Calculated properties

## C migration along the Si⁰–Si²⁺–O path at the Si(001)/SiO2 interface (model A, entry 66, Si–Si distance 2.33 Å, Si–O–Si angle 161°)
PET-MAD (a learned potential) results
energy change in the hop: 3.16 eV
migration barrier: 3.16 eV

## Ge migration along the Si⁰-Si³⁺-O path at the Si(110)/SiO2 interface (model D, entry 6, Si-Si bond length 2.37 Å, Si-O-Si bond angle 125°)
HSE06 results
energy change in the hop: 0.492 eV
migration barrier: 1.00 eV

## O–Si(IV)–O jump of oxygen in a-SiO2 (model A, site 122, ∠Si–O–Si = 155°, 141°)
PET-MAD (a learned potential) results
energy change in the hop: 0.322 eV
migration barrier: 2.17 eV

## Ga hopping along Ge(for Si²⁺)-O-Si²⁺ at a Si(001)/SiO2 interface, model B (across 13: Si-O-Si 143°) at +3.0% strain
HSE06 results
energy change in the hop: 1.05 eV
migration barrier: 1.31 eV

## B migration along the Si⁰–Si²⁺–O path at a rough Si(001)/SiO2 interface (entry 27, Si–Si bond length 2.45 Å, Si–O–Si bond angle 142°)
PET-MAD (a learned potential) results
energy change in the hop: -0.00891 eV
migration barrier: 2.65 eV